{"compound": "α-cristobalite SiO2(101) surface with 4.9 single silanols/nm²", "system": "etch step (*O)SiF3 + FNO(g) → *ONO + SiF4(g) (FNO breaking the last Si-O back bond; once the site has reacted with 2 HF), in-plane cell area of 1.63 nm²", "method": "HSE06-D3(BJ)//r²SCAN+rVV10", "calculated thin-slab bandgap (before the etch step, surface states included) [eV]": 7.73, "E_HOMO − E_vac of the slab before reaction [eV]": -9.20, "energy of the lowest unoccupied state of the initial slab, referenced to vacuum [eV]": -1.47, "calculated thin-slab band gap including surface states after the reaction step and removal of any gaseous product [eV]": 5.05, "E_HOMO − E_vac of the slab (after the step, any gaseous product desorbed) [eV]": -8.84, "lowest unoccupied orbital energy ε_LUMO of the slab relative to E_vac (post-step, any volatile product removed) [eV]": -3.79}